First-principles data

PET-MAD-S 1.6 (machine-learned potential) gives monoclinic RbCs5I6 (P2/m, monoclinic) a softest optical mode frequency at q = 0 (negative if unstable) of 29.15 1/cm.